Computed values

rev-vdW-DF2//r²SCAN+rVV10 run on dimerized Ge(100)-(2×1) with one terminal Ge-F bond per dimer atom, etch step F2(g) → F (on a further Ge and a further Ge) + F (on the site's neighbour Ge), with the surface's Ge-Ge parted (the first reaction of F2 near the Ge-Ge back bond of (*Ge)2(*GeF)GeF), simulation box with 1.28 nm² in-plane area (remark: not checked against measurements) finished: E_ads of the reactant (negative if bound) = -0.19 eV, energy change on forming the product from the separated reactants = -4.68 eV